DFT results

amorphous InGaZnO4 of low density (5.53 g/cm³), Zn atom (bonded to 4 O; 3.42 Å from the defect) at an O vacancy with one H 4.3 Å away (charge +1; as H on metal; the missing O was bonded to 3 Ga and 1 Zn; the metals nearest to the vacant site are Ga at 2.1 Å, Zn at 2.2 Å, Ga at 2.4 Å, Ga at 2.5 Å and Ga at 3.1 Å)
functional: r2SCAN meta-GGA
remark: not checked against measurements; a learned potential made the glass; the structure isn't a minimum in HSE06; without the cell's charged background, about 0.2 eV higher per unit of positive charge; with the core hole its sign may differ
initial-state Zn 1s core-level shift (CLS) from the mean Zn binding energy in the defect-free film: 0.01 eV
change in the atom's initial-state Zn 1s binding energy on introducing the defect: -0.06 eV

fluorinated rutile SnO2(110) (9.3 F/nm²), reaction Sn* + 4 F* + HNMe2(g) → Sn vacancy + SnF3(NMe2)(g) + HF(g) at a top Sn atom (originally bonded to 5 O and 1 F), 1.29 nm² surface cell
functional: RPBE//r2SCAN+rVV10
remark: r2SCAN+rVV10 missed its lab check on which materials etch; sensitive to the slab's thickness
overall reaction energy per atom removed: 3.06 eV

free-standing fluorite (Fm-3m) CeO2(111) slab with 5 cation layers, 3 O replaced by 2 F apiece on each surface per 51 Å² cell
functional: r2SCAN on r2SCAN+rVV10 geometries
remark: not checked against measurements
surface energy per unit area (mean of both faces, relative to the crystal and free HF and H2O at 0 K): -0.53 J m-2
energy relative to the bulk cubic (fluorite, Fm-3m) phase and free HF and H2O at 0 K: -168.1 meV per cation
energy of the exchange reaction between the bare film and HF, evolving H2O, per O replaced by 2 F (negative if exothermic): -1.455 eV
absolute difference in E_vac between the top and bottom surfaces: 0.00 eV

MoSi2 (molybdenum disilicide) [I4/mmm], cleavage along a (001) plane doped with Si at Mo sites, C11b structure, 2.44 Si per nm² or 1 per 4 primitive cells of the plane, neutral cell, cut between atomic planes 1.33 Å apart, with Si outermost on both sides, with Si on the relaxed surface after cleaving
functional: r2SCAN meta-GGA
work function Φ (of the face with Si): 4.63 eV